Pd5AuIn4 in P4/mmm, #123, +3% (100) biaxial strain by r2SCAN meta-GGA => electronic DOS in a window of about ±0.2 eV centered on the Fermi energy 0.331 states/eV per atom, strain energy per atom 8.270 meV/atom, ⟨σ_∥⟩ (tension positive) 2.810 GPa
CoPd3 in P4/nmm, #129 by HSE06 hybrid DFT => electronic DOS in a window of about ±0.2 eV centered on the Fermi energy 0.624 states/eV per atom, DOS spin polarization near E_F -67.02 %
RuNi2Al3 in P-3m1, #164, +0.75% (11-20) biaxial strain by HSE06 hybrid DFT => electronic DOS in a window of about ±0.2 eV centered on the Fermi energy 0.351 states/eV per atom, strain energy per atom 1.431 meV/atom, ⟨σ_∥⟩ (tension positive) 2.366 GPa
In3GaAs2Sb2 in Pm by WC => electronic DOS in a window of about ±0.2 eV centered on the Fermi energy 0.069 states/eV per atom
NbAu2 in P6/mmm, #191, -4.5% (11-20) biaxial strain by vdW-DF3-opt2 => electronic DOS in a window of about ±0.2 eV centered on the Fermi energy 0.326 states/eV per atom
HfZr2Rh3 in Immm, #71 by OFR2 => electronic DOS in a window of about ±0.2 eV centered on the Fermi energy 0.457 states/eV per atom
Mg3Pd4Al in I4/mmm, #139 by BLYP => electronic DOS in a window of about ±0.2 eV centered on the Fermi energy 0.371 states/eV per atom
PdPbS4 in P2/m, #10 by HSE06+D3(BJ) => electronic DOS in a window of about ±0.2 eV centered on the Fermi energy 0.222 states/eV per atom